r2SCAN+rVV10 gives the (10-10) surface plane of ordered CdSe0.5S0.5 (space group P3m1) a γ_surf of 0.5 J m-2.
r2SCAN+rVV10 gives the (101) surface plane of NaInSe2 (space group I-42d) a γ_surf of 0.5 J m-2.